First-principles data

Compound, Case, Method, Remark, Result
a-In-Zn-O (cation ratio In:Zn = 2:1), "O atom (neighbours Zn at 1.98 Å (which has 4 O), In at 2.10 Å (6 O), Zn at 2.11 Å (5 O), In at 2.15 Å (7 O)), defect-free, quenched sample 4, 1 eV broadening, energy scale calibrated to ZnO's measured peak", r2SCAN with a full core hole, not checked against measurements; a learned potential made the glass, absolute height of the 1st of 3 peaks in the oxygen K-edge absorption spectrum 1.13 Mb; absolute height of the 2nd of 3 peaks in the oxygen K-edge absorption spectrum 0.79 Mb; σ_abs at the 3rd of 3 O K-edge peaks 0.50 Mb
amorphous In-Zn oxide (In:Zn = 5:1), "O atom (neighbours In at 2.11 Å (which has 5 O), In at 2.25 Å (6 O), In at 2.30 Å (5 O), In at 2.34 Å (6 O); 2.25 Å from the defect) at an O vacancy (charge +2; the missing O was bonded to 4 In; nearest metals In at 2.3 Å, In at 2.7 Å, In at 2.7 Å, In at 2.8 Å and In at 3.4 Å), 1 eV broadening, energy scale calibrated to ZnO's measured peak", LAK with a full core hole on r2SCAN geometries, not checked against measurements; a learned potential made the glass, absolute height of the 1st of 2 peaks in the oxygen K-edge absorption spectrum 1.34 Mb; absolute height of the 2nd of 2 peaks in the oxygen K-edge absorption spectrum 0.71 Mb
amorphous In-Ga-Zn oxide (In:Ga:Zn = 3:1:1), "O atom (neighbours Zn at 1.91 Å (which has 4 O), In at 2.04 Å (4 O), In at 2.11 Å (5 O); 2.33 Å from the defect) at an O vacancy (charge 0; the missing O was bonded to 2 In and 2 Zn; nearest metals Zn at 1.5 Å, In at 1.9 Å, In at 2.3 Å, Zn at 2.3 Å and Zn at 3.5 Å), 1 eV broadening, energy scale calibrated to ZnO's measured peak", LAK with a full core hole on r2SCAN geometries, not checked against measurements; a learned potential made the glass; it may ionize in a larger cell, absolute height of the 1st of 3 peaks in the oxygen K-edge absorption spectrum 1.00 Mb; absolute height of the 2nd of 3 peaks in the oxygen K-edge absorption spectrum 0.47 Mb; σ_abs at the 3rd of 3 O K-edge peaks 0.42 Mb
low-density a-InGaZnO4 model with ρ = 4.75 g·cm⁻³, "O atom (neighbours Ga at 1.85 Å (which has 5 O), Ga at 1.85 Å (4 O), Zn at 2.08 Å (4 O)), defect-free, quenched sample 6, 1 eV broadening, energy scale calibrated to ZnO's measured peak", LAK with a full core hole on r2SCAN geometries, not checked against measurements; a learned potential made the glass, absolute height of the 1st of 3 peaks in the oxygen K-edge absorption spectrum 1.27 Mb; absolute height of the 2nd of 3 peaks in the oxygen K-edge absorption spectrum 0.68 Mb; σ_abs at the 3rd of 3 O K-edge peaks 0.49 Mb
amorphous In2O3, "O atom (neighbours In at 2.12 Å (which has 5 O), In at 2.14 Å (6 O), In at 2.22 Å (5 O), In at 2.28 Å (6 O)), defect-free, quenched sample 7, 1 eV broadening, energy scale calibrated to ZnO's measured peak", LAK with a full core hole on r2SCAN geometries, not checked against measurements; a learned potential made the glass, absolute height of the 1st of 2 peaks in the oxygen K-edge absorption spectrum 1.30 Mb; absolute height of the 2nd of 2 peaks in the oxygen K-edge absorption spectrum 0.77 Mb
a-In-Ga-O (cation ratio In:Ga = 3:1), "O atom (neighbours Ga at 1.88 Å (which has 4 O), In at 2.17 Å (5 O), In at 2.19 Å (6 O), In at 2.29 Å (6 O)), defect-free, quenched sample 5, 1 eV broadening, energy scale calibrated to ZnO's measured peak", r2SCAN with half a core hole, not checked against measurements; a learned potential made the glass, absolute height of the 1st of 2 peaks in the oxygen K-edge absorption spectrum 1.15 Mb; absolute height of the 2nd of 2 peaks in the oxygen K-edge absorption spectrum 1.14 Mb
amorphous Ga-Zn oxide (Ga:Zn = 5:1), "O atom (neighbours Ga at 1.75 Å (which has 4 O), Ga at 1.79 Å (5 O)), defect-free, quenched sample 4, 1 eV broadening, energy scale calibrated to ZnO's measured peak", r2SCAN with half a core hole, not checked against measurements; a learned potential made the glass, absolute height of the 1st of 3 peaks in the oxygen K-edge absorption spectrum 0.78 Mb; absolute height of the 2nd of 3 peaks in the oxygen K-edge absorption spectrum 1.12 Mb; σ_abs at the 3rd of 3 O K-edge peaks 0.54 Mb
a-Ga-Zn-O (cation ratio Ga:Zn = 2:1), "O atom (neighbours Ga at 1.84 Å (which has 4 O), Zn at 1.92 Å (5 O), Zn at 2.02 Å (4 O), Zn at 2.18 Å (4 O)), defect-free, quenched sample 6, 1 eV broadening, energy scale calibrated to ZnO's measured peak", LAK with a full core hole on r2SCAN geometries, not checked against measurements; a learned potential made the glass, absolute height of the 1st of 5 peaks in the oxygen K-edge absorption spectrum 0.98 Mb; absolute height of the 2nd of 5 peaks in the oxygen K-edge absorption spectrum 0.83 Mb; σ_abs at the 3rd of 5 O K-edge peaks 0.79 Mb; cross section at the 4th of 5 maxima in the O K-edge XANES 0.55 Mb; cross section at the 5th of 5 maxima in the O K-edge XANES 0.40 Mb